Simulation summary

With DFT-PBE, we obtain for hexagonal Li3HS (P6_3/mmc) a B0 of 35 GPa.
Calculations on MnTaO4 (P2/c) with r2SCAN+U yield a mass density of 7.60 g/cm3 and an energy above the convex hull of competing phases of 5 meV/atom.
Calculations on Ba3BiN (Pm-3m) with DFT-r2SCAN yield a mass density of 6.18 g/cm3, an energy above the convex hull of competing phases of 62 meV/atom and a cohesive energy Ec of 3.62 eV per atom.
Calculations on orthorhombic Pb2TiReO6 (Pmm2) with r2SCAN+U yield a mass density of 9.83 g/cm3 and an energy above the convex hull of competing phases of 52 meV/atom.